HSE06 on r2SCAN geometries gives an O atom (bonded to 2 Ga and 2 Zn at 1.89 to 2.13 Å) in a-InGaZnO₄ (cooling rate 3 K/ps) (defect-free, melt-quenched sample 3) (remark: such values missed their lab check; a learned potential made the glass) a C_Q(¹⁷O) of 2.53 MHz. transition-state theory on optB88-vdW//r2SCAN+rVV10 predicts that the reaction O-[C3H9Si]* + Ta(NMe2)5 → O-Ta(NMe2)4* + [C3H9Si]NMe2 (Ta(NMe2)5 = pentakis(dimethylamido)tantalum) at a full inhibitor layer of (dimethylamino)trimethylsilane (bound by SiMe3(NMe2) + H* → SiC3H9* + C2H7N; 2.8 per nm²), less one molecule per cell, on amorphous SiO₂ with 4.1 OH per 100 Å² of surface (supercell area 1.45 nm², p_gas = 10 Pa) (remark: not checked against measurements; a higher saddle may lie on the way; one patch of a glass that a learned potential made; the slab has a lower form; with estimated vibrations) has a log10 of the net turnover frequency in s⁻¹ at 150 °C, neglecting competing reactions of -29.5, a log10 of the net turnover frequency in s⁻¹ at 250 °C, neglecting competing reactions of -24.8 and a log10 of the net turnover frequency in s⁻¹ at 350 °C, neglecting competing reactions of -21.5.